Simulation summary

compound, system, functional, remark, "E_B(C 1s) (adsorbate-free surface E_vac = 0, calibrated to one experimental line) [eV]"
α-cristobalite SiO2(101) with 2.4 OSiMe3 and 2.4 OH per nm², "C atom (in a molecule with no bond to the surface; bonded to 2 H, O and C) of intact adsorbed EtOH, coverage 0.61 per nm²", r2SCAN ΔSCF on r2SCAN+rVV10 geometries, "its lab check passed, but had no case like this; one of several forms of this termination", 291.24